First-principles data

[PBE0-D3(BJ)//ωB97X-D3(BJ)] dissociative ionization of gaseous HNCO into HNC + O⁺ + 2 e⁻ by electron impact, parent molecule: isocyanic acid: thermochemical reaction threshold ΔE(0 K) = 19.83 eV
[CCSD(T)//ωB97X-D3(BJ)] dipolar dissociation (DD) channel e⁻ + HfCl(NH₂) → [NH₂]⁻ + [HfCl]⁺ + e⁻ (gas phase) (remark: not checked against measurements; the spin-orbit correction may lower a closed shell slightly too much): thermochemical reaction threshold ΔE(0 K) = 10.93 eV
[B2GP-PLYP-D3(BJ)//ωB97X-D3(BJ)] gas-phase ion-pair dissociation e⁻ + IrOF₂ → IrF₂⁺ + O⁻ + e⁻ (remark: not checked against measurements): thermochemical reaction threshold ΔE(0 K) = 13.61 eV
[PBE0-D3(BJ)//ωB97X-D3(BJ)] the gas-phase dissociative ionization e⁻ + GeMe(NH2) → GeMe + NH2⁺ + 2 e⁻ (remark: not checked against measurements): thermochemical reaction threshold ΔE(0 K) = 14.78 eV
[r²SCAN-D4//ωB97X-D3(BJ)] negative-ion formation pathway Ga(OH) + e⁻ → OH⁻ + Ga in the gas phase (remark: not checked against measurements): thermochemical reaction threshold ΔE(0 K) = 3.01 eV
[r²SCAN-D4//ωB97X-D3(BJ)] reaction BCl₂(O₂CH)(g) + e⁻ → BCl(O₂CH)⁻(g) + Cl(g) (remark: not checked against measurements): thermochemical reaction threshold ΔE(0 K) = 3.20 eV
[B2GP-PLYP-D3(BJ)//ωB97X-D3(BJ)] gas-phase DI process e⁻ + S(OH)₂ → 2e⁻ + S(OH)⁺ + OH (remark: not checked against measurements): thermochemical reaction threshold ΔE(0 K) = 12.39 eV
[ωB97M-V//ωB97X-D3(BJ)] gas-phase ion-pair formation e⁻ + Ta(O)Me3 → Ta(O)Me2⁺ + CH3⁻ + e⁻ (remark: not checked against measurements): thermochemical reaction threshold ΔE(0 K) = 10.80 eV
[CCSD(T)//ωB97X-D3(BJ)] gas-phase dissociative ionization e⁻ + Sb(vinyl)3 → Sb(vinyl)2 + C2H3⁺ + 2 e⁻ (remark: not checked against measurements): thermochemical reaction threshold ΔE(0 K) = 11.36 eV
[CCSD(T)//ωB97X-D3(BJ)] gas-phase dissociative electron attachment e⁻ + InH2Ph → InH2⁻ + Ph (remark: not checked against measurements): thermochemical reaction threshold ΔE(0 K) = 1.85 eV
[B2GP-PLYP-D3(BJ)//ωB97X-D3(BJ)] reaction SbBr₂(g) + e⁻ → SbBr⁻(g) + Br(g) (remark: not checked against measurements): thermochemical reaction threshold ΔE(0 K) = 1.13 eV
[CCSD(T)//ωB97X-D3(BJ)] dissociative ionization of gaseous NbH₄ into NbH₃ + H⁺ + 2 e⁻ by electron impact (remark: not checked against measurements; a structure keeps a stray imaginary mode): thermochemical reaction threshold ΔE(0 K) = 16.39 eV
[B2GP-PLYP-D3(BJ)//ωB97X-D3(BJ)] gas-phase electron-impact dissociative ionization Ca(O₂CH) + e⁻ → Ca⁺ + O₂CH + 2e⁻ (remark: not checked against measurements): thermochemical reaction threshold ΔE(0 K) = 10.82 eV
[CCSD(T)//ωB97X-D3(BJ)] the gas-phase dissociative ionization e⁻ + SiMeCl3 → SiMeCl2 + Cl⁺ + 2 e⁻ (remark: not checked against measurements): thermochemical reaction threshold ΔE(0 K) = 17.70 eV
[ωB97M-V//ωB97X-D3(BJ)] dissociative electron attachment to gas-phase AgCl(PH₃) giving Ag(PH₃)⁻ (a weakly bound complex of fragments) + Cl (remark: not checked against measurements): thermochemical reaction threshold ΔE(0 K) = 3.33 eV
[PBE0-D3(BJ)//ωB97X-D3(BJ)] electron-attachment-induced cleavage of vapor-phase AlH₃(NH₃) into neutral AlH₂(NH₃) and the atomic hydrogen anion (remark: not checked against measurements): thermochemical reaction threshold ΔE(0 K) = 2.94 eV